Computed values

Task: estimate the r2SCAN result for La2InO2 (space group No. 139) (+1.6% biaxial strain in the (001) plane, other dimensions held).
Answer: ⟨d_NN⟩ 2.676 angstrom, minimum distance from In to its nearest neighbors 3.861 angstrom and largest In–ligand distance in the first coordination shell 4.273 angstrom

Task: estimate the HSE06 result for Cs2PbBr4 (space group No. 12) (on the lattice of Rb2PbBr4).
Answer: ⟨d_NN⟩ 3.145 angstrom and mean bond length between the Cs site and its 7 nearest neighbours 3.611 angstrom

Task: estimate the r2SCAN result for Y8C2BiPb3 (space group No. 38) (+1.6% biaxial strain in the (001) plane, other dimensions held).
Answer: ⟨d_NN⟩ 2.684 angstrom, minimum distance from Bi to its nearest neighbors 3.235 angstrom and largest Bi–ligand distance in the first coordination shell 3.473 angstrom

Q: What does PBEsol give for Ni4Pt4Cu (space group No. 139) (+3% biaxial strain in the (110) plane, other dimensions held)?
A: The ⟨d_NN⟩ is 2.613 angstrom, the minimum distance from Cu to its nearest neighbors is 2.656 angstrom and the largest Cu–ligand distance in the first coordination shell is 2.739 angstrom.

Q: What does r2SCAN give for TaMoRh8 (space group Cmmm) (+2% biaxial strain in the (001) plane, other dimensions held)?
A: The ⟨d_NN⟩ is 2.722 angstrom, the minimum distance from Rh to its nearest neighbors is 2.676 angstrom and the largest Rh–ligand distance in the first coordination shell is 2.811 angstrom.

Task: estimate the HSE06 result for P2-sodium cobalt oxide (+1.5% shear strain between [1-100] and [0001]).
Answer: ⟨d_NN⟩ 2.018 angstrom, minimum distance from Co to its nearest neighbors 1.922 angstrom and largest Co–ligand distance in the first coordination shell 1.927 angstrom

Q: What does r2SCAN give for VRu7 (space group No. 225) (on the lattice of VNi7)?
A: The ⟨d_NN⟩ is 2.475 angstrom and the mean bond length between the Ru site and its 12 nearest neighbours is 2.475 angstrom.

Q: What does HSE06 give for LiNbO3-type ZnTiO3 (space group R3c) (+2.25% shear strain between [0001] and [1-100])?
A: The ⟨d_NN⟩ is 1.883 angstrom, the minimum distance from Ti to its nearest neighbors is 1.845 angstrom and the largest Ti–ligand distance in the first coordination shell is 1.857 angstrom.

Task: estimate the PBEsol result for FePtNi4 (space group No. 12) (+3.6% shear strain between [001] and [010]).
Answer: ⟨d_NN⟩ 2.456 angstrom, minimum distance from Pt to its nearest neighbors 2.511 angstrom and largest Pt–ligand distance in the first coordination shell 2.581 angstrom

Q: What does r2SCAN give for BaZn2Si (space group No. 194) (remark: doubtful)?
A: The ⟨d_NN⟩ is 2.775 angstrom and the mean bond length between the Zn site and its 7 nearest neighbours is 2.811 angstrom.

Task: estimate the r2SCAN result for CoPtAs (space group P4/nmm) (on the lattice of CoNiAs).
Answer: ⟨d_NN⟩ 2.262 angstrom and mean first-shell distance at the Pt site 2.325 angstrom

Q: What does r2SCAN give for InGa3Al2N6 (space group C222) (-3% biaxial strain in the (001) plane, other dimensions held)?
A: The ⟨d_NN⟩ is 1.895 angstrom, the minimum distance from N to its nearest neighbors is 1.861 angstrom and the largest N–ligand distance in the first coordination shell is 2.078 angstrom.

Task: estimate the r2SCAN result for V11Mo (space group No. 71) (+1.5% uniaxial strain along [010], other dimensions held).
Answer: ⟨d_NN⟩ 2.574 angstrom, minimum distance from V to its nearest neighbors 2.550 angstrom and largest V–ligand distance in the first coordination shell 3.051 angstrom

Q: What does r2SCAN give for a freestanding sheet of NaC12?
A: The ⟨d_NN⟩ is 1.523 angstrom, the geometric thickness (center to center of the outermost atoms) is 4.478 angstrom, the cell parameter a is 4.288 angstrom and the mean bond length between the Na site and its 12 nearest neighbours is 2.657 angstrom.

Q: What does r2SCAN give for infinite-layer CaCuO2 (+1.8% shear strain between [001] and [100])?
A: The ⟨d_NN⟩ is 2.053 angstrom, the minimum distance from Ca to its nearest neighbors is 2.463 angstrom and the largest Ca–ligand distance in the first coordination shell is 2.507 angstrom.

Task: estimate the HSE06 result for orthorhombic strontium zirconium trioxide (space group No. 62) (+3% biaxial strain in the (100) plane, other dimensions held).
Answer: ⟨d_NN⟩ 2.224 angstrom, minimum distance from Sr to its nearest neighbors 2.626 angstrom and largest Sr–ligand distance in the first coordination shell 2.958 angstrom

Task: estimate the PBEsol result for FeRhPt (space group No. 107) (+1.2% shear strain between [001] and [100]) (remark: not the ground state).
Answer: ⟨d_NN⟩ 2.569 angstrom, minimum distance from Pt to its nearest neighbors 2.613 angstrom and largest Pt–ligand distance in the first coordination shell 2.779 angstrom

Task: estimate the PBEsol result for GdFeO3-type monostrontium ruthenate (+1.12% shear strain between [010] and [100]).
Answer: ⟨d_NN⟩ 2.073 angstrom, minimum distance from Ru to its nearest neighbors 1.977 angstrom and largest Ru–ligand distance in the first coordination shell 1.984 angstrom

Task: estimate the r2SCAN result for Si5S6 (space group No. 12) (remark: doubtful).
Answer: ⟨d_NN⟩ 2.346 angstrom, minimum distance from Si to its nearest neighbors 2.332 angstrom and largest Si–ligand distance in the first coordination shell 2.793 angstrom

Task: estimate the r2SCAN result for ZrIrGa5 (space group No. 123) (+2% biaxial strain in the (001) plane, other dimensions held).
Answer: ⟨d_NN⟩ 2.656 angstrom, minimum distance from Ir to its nearest neighbors 2.548 angstrom and largest Ir–ligand distance in the first coordination shell 2.548 angstrom

Q: What does r2SCAN give for Ti6C (space group No. 162) (on the lattice of Hf6C)?
A: The ⟨d_NN⟩ is 2.143 angstrom and the mean first-shell distance at the Ti site is 2.143 angstrom.

Q: What does PBEsol give for SrV2O4 (space group No. 63) (on the lattice of CaV2O4)?
A: The ⟨d_NN⟩ is 1.987 angstrom and the mean bond length between the Sr site and its 6 nearest neighbours is 2.404 angstrom.

Q: What does r2SCAN+D3(BJ) give for Sn2CdO3 (space group Pmn21) (on the lattice of Sn2MgO3)?
A: The ⟨d_NN⟩ is 2.072 angstrom and the mean bond length between the Cd site and its 3 nearest neighbours is 2.134 angstrom.

Task: estimate the r2SCAN+D3(BJ) result for Hf3S3Se2Te (space group No. 8) (on the lattice of Mo3S3Se2Te).
Answer: ⟨d_NN⟩ 2.503 angstrom and mean bond length between the Hf site and its 6 nearest neighbours 2.578 angstrom